Computed values

1. a-InGaZnO4, O atom (neighbours Ga at 1.86 Å (which has 5 O), Zn at 1.93 Å (4 O), Zn at 1.98 Å (5 O)), defect-free, quenched sample 6, 1 eV broadening, energy scale calibrated to ZnO's measured peak: LAK with a full core hole on r2SCAN geometries (remark: such values missed their lab check; a learned potential made the glass) onset of the O K-edge absorption (where the cross-section reaches 0.25 Mb) 531.80 eV, centroid of the O K-edge absorption (over 528 to 548 eV) 538.54 eV, peak energy of the O K-edge absorption (1st of 4 peaks) 534.1 eV, peak energy of the O K-edge absorption (2nd of 4 peaks) 536.1 eV, peak energy of the O K-edge absorption (3rd of 4 peaks) 540.2 eV, peak energy of the O K-edge absorption (4th of 4 peaks) 545.8 eV